DFT results

At the transition-state theory on rev-vdW-DF2//r²SCAN+rVV10 level, the reaction O-H* + RuCp2 → O-Ru(C5H5)* + CpH (RuCp2 = bis(cyclopentadienyl)ruthenium) at a full inhibitor layer of acetic acid (bound by AcOH + OH* → C2H3O2* + H2O; 3.4 per nm²), less one molecule per cell, on amorphous SiO$_2$ surface bearing 4.1 OH groups per nm² (1.45 nm² periodic slab, gas held at 10 Pa) (remark: not checked against measurements; one patch of a glass that a learned potential made; the slab has a lower form; with estimated vibrations) shows a log10 of the net turnover frequency in s⁻¹ at 150 °C, neglecting competing reactions of -20.7, a log10 of the net turnover frequency in s⁻¹ at 250 °C, neglecting competing reactions of -16.9 and a log10 of the net turnover frequency in s⁻¹ at 350 °C, neglecting competing reactions of -14.3.